LaZr$_{2}$Sn(001) slab [Cmcm, No. 63], film thickness 6.6 Å / HSE06 hybrid DFT / theoretical energy band gap: 0.00 eV
Cs$_{4}$HClBr$_{2}$ [P2/m, No. 10], neutral bromine on the chlorine site (Br$_{\mathrm{Cl}}$), calculated in a cell of 32 atoms / RS-DDH / theoretical largest energy gap near the Fermi level: 5.909 eV / theoretical energy gap between occupied and unoccupied states: 5.909 eV
TaNb$_{2}$Al$_{9}$ [C2/m, No. 12] / r2SCAN meta-GGA / N(E) within ~0.4 eV of E$_{F}$: 0.157 states/eV per atom
CdIn$_{4}$Sn$_{4}$ [Cm, No. 8] / DFT (PBEsol) (remark: doubtful: the cell and its end members may not have kept one structure) / excess enthalpy over a mechanical mixture of I4/mmm CdIn$_{8}$ and I4/mmm CdSn$_{8}$: 1.283 meV atom⁻¹
RhAu$_{2}$Zn$_{3}$ [P4/mmm, No. 123], neutral zinc on the gold site (Zn$_{\mathrm{Au}}$), calculated in a cell of 24 atoms / DFT (PBEsol) / N(E) within ~0.4 eV of E$_{F}$: 0.278 states/eV per atom
SrAg$_{2}$Te$_{2}$(11$\bar{2}$0) slab [P$\bar{3}$m1, No. 164], film thickness 6.9 Å / DFT (PBEsol) / E$_{vac}$ − E$_{CBM}$: 3.02 eV
Ga$_{3}$Al$_{2}$P$_{4}$Sb [R3m, No. 160] / MACE-MPA-0 (machine-learned potential) / Hill-averaged shear modulus G$_{H}$: 35.90 GPa / VRH-averaged elastic modulus E: 93.09 GPa / elastic stiffness constant C$_{11}$: 126.2 GPa / elastic stiffness constant C$_{12}$: 49.47 GPa / elastic stiffness constant C$_{13}$: 47.48 GPa / elastic stiffness constant C$_{33}$: 146.5 GPa
CaPd2Zn2 [I4/mmm], (100) surface, 6.1 Å film / PET-OMat-S (machine-learned potential) / surface formation energy: 0.87 J/m^2